{"formula": "Cu2ScLa", "sg": "Fm-3m", "xc": "PBEsol", "remark": "without LO-TO splitting", "top zone-centre optical mode [cm^-1]": 160}
{"formula": "V4WRu", "sg": "Cmmm", "case": "-3% biaxial strain in the (001) plane, other dimensions held", "xc": "PBEsol", "remark": "without LO-TO splitting", "top zone-centre optical mode [cm^-1]": 367}
{"formula": "GaCl", "sg": "C2/m", "case": "sheared by +1.2% between the [100] and [010] axes", "xc": "rVV10", "remark": "doubtful: it relaxed to a cell whose proportions differ from the given one's by over 8%; without LO-TO splitting", "top zone-centre optical mode [cm^-1]": 291}
{"formula": "InNaTl2F6", "sg": "I4/m", "xc": "r2SCAN", "remark": "without LO-TO splitting", "top zone-centre optical mode [cm^-1]": 506}
{"formula": "wurtzite-kesterite ZnAg2SiS4", "case": "uniaxial strain ∥ [001]: -3%", "xc": "r2SCAN", "remark": "without LO-TO splitting", "top zone-centre optical mode [cm^-1]": 524}
{"formula": "RbNaMg2P2", "sg": "P4mm", "xc": "SG4", "remark": "without LO-TO splitting", "top zone-centre optical mode [cm^-1]": 349}
{"formula": "Pb3CdSe3Te", "sg": "R3m", "xc": "HSE06", "remark": "without LO-TO splitting", "top zone-centre optical mode [cm^-1]": 172}
{"formula": "ZrSnO4", "sg": "Cmmm", "case": "at 8 GPa", "xc": "PBEsol", "remark": "without LO-TO splitting", "top zone-centre optical mode [cm^-1]": 790}
{"formula": "ScSnIO6", "sg": "P312", "case": "+2.4% biaxial strain in the (0001) plane", "xc": "PBEsol", "remark": "without LO-TO splitting", "top zone-centre optical mode [cm^-1]": 594}
{"formula": "AlGaS2Se", "sg": "Cm", "case": "(100) biaxial strain, ε = +1%", "xc": "r2SCAN", "remark": "without LO-TO splitting", "top zone-centre optical mode [cm^-1]": 495}
{"formula": "MgBa2Te2I2", "sg": "I4/mmm", "xc": "PBEsol", "remark": "without LO-TO splitting", "top zone-centre optical mode [cm^-1]": 265}
{"formula": "SrH2GeO2BrCl", "sg": "Cm", "xc": "MACE-MPA-0 (machine-learned potential)", "remark": "without LO-TO splitting", "top zone-centre optical mode [cm^-1]": 3569}
{"formula": "GaAlPdBa", "sg": "R3m", "xc": "HSE06", "remark": "without LO-TO splitting", "top zone-centre optical mode [cm^-1]": 251}
{"formula": "Fe2MnTi3", "sg": "P4/mmm", "case": "at 4 GPa", "xc": "PET-OMat-S (machine-learned potential)", "remark": "without LO-TO splitting", "top zone-centre optical mode [cm^-1]": 370}
{"formula": "Mg2K2Si2O7", "sg": "P-31m", "case": "at 4.5 GPa", "xc": "LDA", "remark": "without LO-TO splitting", "top zone-centre optical mode [cm^-1]": 989}
{"formula": "RuOsSb4", "sg": "P2/m", "xc": "PET-MAD-S 1.6 (machine-learned potential)", "remark": "without LO-TO splitting", "top zone-centre optical mode [cm^-1]": 227}
{"formula": "InPtAl5", "sg": "P4/mmm", "xc": "PBEsol", "remark": "without LO-TO splitting", "top zone-centre optical mode [cm^-1]": 303}
{"formula": "IrTiGe", "sg": "P63/mmc", "xc": "PBEsol", "remark": "without LO-TO splitting", "top zone-centre optical mode [cm^-1]": 315}
{"formula": "Zr3S2Se4", "sg": "P-3m1", "xc": "GFN1-xTB (tight binding)", "remark": "doubtful: it relaxed to a cell whose proportions differ from the given one's by over 8%; without LO-TO splitting", "top zone-centre optical mode [cm^-1]": 272}
{"formula": "ZnPb3S3Se", "sg": "R3m", "case": "on the lattice of SnPb3S3Se", "xc": "MACE-MPA-0 (machine-learned potential)", "remark": "doubtful: a control may not isolate what it is meant to, or may not be quite as described; without LO-TO splitting", "top zone-centre optical mode [cm^-1]": 244}
{"formula": "MgBaB2O5", "sg": "C2", "case": "(100) biaxial strain, ε = +1%", "xc": "SevenNet-0+D3(BJ) (machine-learned potential)", "remark": "without LO-TO splitting", "top zone-centre optical mode [cm^-1]": 1314}
{"formula": "AlGa5InAs7", "sg": "R3m", "xc": "r2SCAN", "remark": "without LO-TO splitting", "top zone-centre optical mode [cm^-1]": 379}
{"formula": "B2CS", "sg": "I-42d", "xc": "PET-OMat-S (machine-learned potential)", "remark": "without LO-TO splitting", "top zone-centre optical mode [cm^-1]": 1000}
{"formula": "Ga3InN3As", "sg": "P3m1", "case": "at the lattice parameters of InAl3N3As", "xc": "r2SCAN", "remark": "without LO-TO splitting", "top zone-centre optical mode [cm^-1]": 666}